[HISS] H_i in a melt-quenched a-InGaZnO4 model, dT/dt = -270 K/ps during the quench, Fermi level at the conduction band minimum, against ½H2 (remark: a learned potential made the glass; not checked against measurements; some of its traps are shallow in r2SCAN, and may ionise in a larger cell): SD of E_form over sites (charge state -1) = 0.48 eV